We ran B3LYP-D4/C-PCM on the second reaction intermediate for Si–N bond cleavage by H2SO4 in the silicon nitride cluster model Si(NH2)2(OH)-NHSiH3 in aqueous solution (3 further explicit waters, etchant at 1 mol/L, its parts already together, associative path; at this point: adduct) and found that its Si–N(leaving group) distance is 1.762 angstrom.
When the third transition state in the aqueous cleavage of the Si-N bond of Si(CH3)(OH)2-NHSiH3 (a cluster model of SiCN) by F⁻ (3 further explicit waters, etchant at 1 mol/L, associative path; at this point: Si-N breaks and H transfer) is calculated with B3LYP-D4/C-PCM, the Si–N(leaving group) distance is 2.392 angstrom and the imaginary frequency (absolute value) is 141 1/cm.
We ran B3LYP-D4/C-PCM on the second transition state for Si-N bond cleavage in the silicon nitride cluster model Si(NH2)2F-NHSiH3 by HF in water (3 further explicit waters, etchant at 1 mol/L, associative path; at this point: Si-O forms) and found that its Si–N(leaving group) distance is 1.763 angstrom, its imaginary frequency (absolute value) is 79 1/cm, its Si-O distance (forming bond) is 2.305 angstrom and its ∠(forming bond, bond to LG) is 169 degrees.
When the third transition state in the aqueous cleavage of the Si-N bond of Si(NHSiH3)2(NH2)-NHSiH3 (a cluster model of silicon nitride) by water (3 further explicit waters, in pure water, associative path; at this point: Si-N breaks) is calculated with B3LYP-D4/C-PCM, the Si–N(leaving group) distance is 2.395 angstrom and the imaginary frequency (absolute value) is 137 1/cm.
We ran B3LYP-D4/C-PCM on the second transition state in the aqueous cleavage of the Si-N bond of Si(NH2)2(OH)-N(SiH3)2 (a cluster model of silicon nitride) by HF (3 further explicit waters, etchant at 1 mol/L, associative path; at this point: H transfer) and found that its Si–N(leaving group) distance is 1.754 angstrom and its imaginary frequency (absolute value) is 1006 1/cm.
We ran B3LYP-D4/C-PCM on the second reaction intermediate for Si–N bond cleavage by H3PO4 in the silicon nitride cluster model Si(OH)2F-NHSiH3 in aqueous solution (3 further explicit waters, etchant at 1 mol/L, associative path; at this point: adduct) and found that its Si–N(leaving group) distance is 1.953 angstrom.
When the Si(NH2)2(OH)-NH2 cluster model of silicon nitride at the second transition state of H3PO4-mediated Si–N bond hydrolysis in water (3 further explicit waters, etchant at 1 mol/L, associative path; at this point: 2 H transfers) is calculated with B3LYP-D4/C-PCM, the Si–N(leaving group) distance is 1.933 angstrom and the imaginary frequency (absolute value) is 746 1/cm.
We ran PBE0-D3(BJ) on gaseous Si(NMe2)3(SMe) and found that its r(Si-N) between the central atom and the ligand is 1.719 angstrom, its r(Si-S) between the central atom and the ligand is 2.150 angstrom, its intrinsic atomic orbital charge on the central Si is 1.32 e and its Bader partial charge on the Si centre is 3.06 e.
We ran B3LYP-D4/C-PCM on the second intermediate in the aqueous cleavage of the Si-N bond of Si(NH2)2F-NH2 (a cluster model of silicon nitride) by water (3 further explicit waters, in pure water, associative path; at this point: adduct) and found that its Si–N(leaving group) distance is 1.989 angstrom, its new Si–O bond length is 1.695 angstrom and its angle between the newly bound group and the leaving group at the reaction center is 86 degrees.
We ran B3LYP-D4/C-PCM on the first transition state in the aqueous cleavage of the Si-N bond of Si(NH2)3-NHSiH3 (a cluster model of silicon nitride) by water (helped by NH4⁺) (3 further explicit waters, etchant at 1 mol/L, associative path; at this point: Si-O forms and H transfer) and found that its Si–N(leaving group) distance is 1.705 angstrom, its imaginary frequency (absolute value) is 79 1/cm, its Si-O distance (forming bond) is 2.647 angstrom and its ∠(forming bond, bond to LG) is 85 degrees.
We ran B3LYP-D4/C-PCM on the fifth intermediate in the aqueous cleavage of the Si-N bond of Si(NH2)3-NHSiH3 (a cluster model of silicon nitride) by H2SO4 (3 further explicit waters, etchant at 1 mol/L, its parts already together, associative path; at this point: adduct) and found that its Si–N(leaving group) distance is 1.922 angstrom.
When the transition state in the aqueous cleavage of the Si-N bond of Si(CH3)3-NHSiH3 (a cluster model of SiCN) by HF with H3O⁺ (3 further explicit waters, etchant at 1 mol/L, its parts already together, direct path with no adduct; at this point: Si-F forms, Si-N breaks and H transfer) is calculated with B3LYP-D4/C-PCM, the Si–N(leaving group) distance is 1.952 angstrom, the imaginary frequency (absolute value) is 104 1/cm, the Si-F distance (forming bond) is 2.463 angstrom and the ∠(forming bond, bond to LG) is 177 degrees.
We ran B3LYP-D4/C-PCM on the first intermediate in the aqueous cleavage of the Si-N bond of Si(OH)3-NHSiF3 (a cluster model of silicon nitride) by HF (3 further explicit waters, etchant at 1 mol/L, associative path; at this point: adduct) and found that its Si–N(leaving group) distance is 1.754 angstrom, its new Si–F bond length is 1.767 angstrom and its angle between the newly bound group and the leaving group at the reaction center is 86 degrees.
When the fourth intermediate in the aqueous cleavage of the Si-N bond of Si(NH2)2(OH)-NHSiH3 (a cluster model of silicon nitride) by water (helped by H2PO4⁻) (3 further explicit waters, etchant at 1 mol/L, associative path; at this point: adduct) is calculated with B3LYP-D4/C-PCM, the Si–N(leaving group) distance is 1.799 angstrom.
We ran B3LYP-D4/C-PCM on the second transition state in the aqueous cleavage of the Si-N bond of Si(OH)3-NHSiH3 (a cluster model of silicon nitride) by HO2⁻ (keeping its O-O bond) (3 further explicit waters, etchant at 1 mol/L, associative path; at this point: H transfer) and found that its Si–N(leaving group) distance is 1.907 angstrom and its imaginary frequency (absolute value) is 926 1/cm.
When the second transition state in the aqueous cleavage of the Si-N bond of Si(NH2)2F-NHSiH3 (a cluster model of silicon nitride) by acid hydrolysis with H3O⁺ (1 further explicit water, etchant at 1 mol/L, associative path; at this point: 2 H transfers) is calculated with B3LYP-D4/C-PCM, the Si–N(leaving group) distance is 1.715 angstrom and the imaginary frequency (absolute value) is 666 1/cm.